* Li₂CdSb, (110) film, approx. thickness 7 Å, Mg instead of the outermost Cd: DFT (PBEsol) density of states within about 0.2 eV of the Fermi level 0.373 states/eV per atom
* Bi₂AsS (R3̄m, no. 166): DFT (PBEsol) (remark: without LO-TO splitting) highest zone-center phonon 174 cm⁻¹
* Zr₃Mn₈Ga (P3m1, no. 156): HISS density of states within about 0.4 eV of the Fermi level 0.352 states/eV per atom, spin polarisation near the Fermi level -8.36 %, largest spin moment on one atom 3.674 μB
* Mg₃YCu₃ (P6₃/m, no. 176): DFT (PBEsol) volume 18.2 Å³ per atom
* Yb₂RuH₆ (Fm3̄m, no. 225), neutral ytterbium vacancy defect (Vac_Yb), 36-atom simulation cell: PBEsol+SOC (remark: 4f levels left out; 4f moments left out) calculated widest gap near the Fermi level 2.073 eV, calculated gap between filled and empty levels 0.000 eV
* CoGaGe (P4/nmm), (001) surface, 10.9 Å film: PBEsol+DMFT largest lasting moment of a d shell in the paramagnet 0.353 μB, largest instantaneous moment of a d shell 1.394 μB, mass enhancement of the quasiparticles 1.571
* NiNbO₄ (C2/m, no. 12), (001) surface plane, film 18.4 angstroms in thickness: SevenNet-0 (machine-learned potential) surface energy 0.65 J/m²
* Ir₃Ge (I4/mcm, no. 140), (101) surface plane, film 4.4 angstroms in thickness: PET-OMat-S (machine-learned potential) surface energy 1.76 J/m²
* CaNi4O8 (R-3m), Si substituting for O (site 1 of 2), 1 in 16: r²SCAN+rVV10 net spin moment of the cell 8.027 μB, largest spin moment on one atom 1.531 μB
* BaCuBi (P6̄m2, no. 187), neutral bismuth vacancy defect (Vac_Bi), 24-atom simulation cell, with respect to the elemental phases: HSE06 hybrid DFT (remark: doubtful: it includes the strain energy of another functional's geometry) formation energy 3.44 eV
* BaSrSnTiO₆ (F4̄3m, no. 216): DFT-LDA formation energy -3.04 eV per atom
* La₆CO₅ (C2/m, no. 12), neutral oxygen vacancy defect (Vac_O) (site 1 of 3), 36-atom simulation cell, with respect to the elemental phases: r2SCAN meta-GGA formation energy 6.79 eV
* Y2PtCu4Ga3 (P-4m2): DFT (PBEsol) density of states within about 0.4 eV of the Fermi level 0.521 states/eV per atom
* Mg₂Zn₃SSe₄ (Imm2, no. 44), (010) surface plane, film 8.1 angstroms in thickness: r²SCAN+D3(BJ) calculated band gap 2.65 eV
* Mg₃Se₂Te (Cc, no. 9): PET-OMat-S (machine-learned potential) (remark: without LO-TO splitting) highest zone-center phonon 283 cm⁻¹
* BaSrCdAs₂ (Cmc2₁, no. 36), (010) surface plane, film 8.7 angstroms in thickness: r²SCAN+D4 electron affinity 1.73 eV